First-principles data

| crystal | space group | case | method | average electron effective mass [mₑ] |
|---|---|---|---|---|
| In4Al3GaS6Se2 | - | two-dimensional crystal | GGA-PBEsol | 0.33 |
| RaMgSbH | P3m1 | - | r²SCAN | 0.29 |